First-principles data

Within HSE06, Li$_{3}$MnV(PO$_{4}$)$_{2}$F$_{2}$ (P$\bar{1}$, No. 2) is found to have a maximum absolute site-projected moment within Mn spheres of 4.22 μ_B and a maximum absolute site-projected moment within V spheres of 1.55 μ_B.